Calculated properties

Calculations on the (100) facet of BaSiSr (Pnma, orthorhombic) (12.6 Å film) with LDA yield an ionization potential of 0.79 eV.
Calculations on the (11$\bar{2}$0) facet of AlCOY (R$\bar{3}$m, rhombohedral) (3.4 Å film) with N12 yield an ionization potential of 3.10 eV.
With r2SCAN+rVV10, we obtain for an isolated sheet of CdPbS$_4$Sn$_2$ (Pm, monoclinic) (2 layers) (remark: doubtful) an ionization potential of 2.98 eV.
With HSE06, we obtain for the (100) facet of AcBLi$_2$S$_4$ (I$\bar{4}$2m, tetragonal) (12.6 Å film) an ionization potential of 6.61 eV.
With r2SCAN, we obtain for the (110) facet of pyrite-type O$_2$Pb (3.8 Å film) an ionization potential of 7.56 eV.
With EV93, we obtain for a (100)-oriented film of B$_2$Ba$_2$CdO$_6$ (about 8 Å thick, with Ca for the outermost Ba) an ionization potential of 4.85 eV.
Calculations on the (100) surface of AlB2P2As (C2) (5.1 Å film) with vdW-DF3-opt1 yield an ionization potential of 5.21 eV.
Calculations on the (11$\bar{2}$0) facet of Cd$_2$MgSe$_5$Sn$_2$ (R3m, rhombohedral) (8.1 Å film) with HSE06 yield an ionization potential of 5.22 eV.
With HSE06, we obtain for a sheet of PbBi2S4 (R-3m) (1 layer) an ionization potential of 6.79 eV.
With HSE12, we obtain for an isolated sheet of ordered ZrSnS$_{3.5}$Se$_{0.5}$ (Pm, monoclinic) (2 layers) (remark: doubtful) an ionization potential of 7.30 eV.
Calculations on a sheet of HfSn2S3Se3 with r2SCAN (remark: doubtful) yield an ionization potential of 6.33 eV.
With PBEsol, we obtain for the (101) facet of tetragonal CaCl$_2$ (13.9 Å film) an ionization potential of 7.25 eV.